First-principles data

Calculations on LiS$_2$Tl (I4/mcm) with r2SCAN meta-GGA yield a net spin moment of 0.00 μ_B/atom.
With r2SCAN meta-GGA, we obtain for F$_6$LuNa$_3$ (Pc) a net spin moment of 0.00 μ_B/atom.
With r²SCAN+rVV10, we obtain for beta-manganese monoselenide a net spin moment of 0.00 μ_B/atom.
With r2SCAN meta-GGA, we obtain for Li4Ti11B6O12 (P321) (remark: the magnetic order is undecided) a net spin moment of 0.01 μ_B/atom.